DFT results

When EuMg2As2 (P-3m1, #164) is calculated with r2SCAN, the net magnetization is 1.40 Bohr magnetons per atom. When Zr2IBr5 (Amm2) is calculated with r2SCAN+rVV10, the splitting of the top two valence bands is 2.87 eV.